Computed values

compound, symmetry, system, method, longest distance from Cu to its first shell of neighbours [Å], strain normal to the (001) plane [%]
NaLiCu₂Se₂, #71, "(001) biaxial strain, ε = -1%", PBEsol, 2.258, 0.975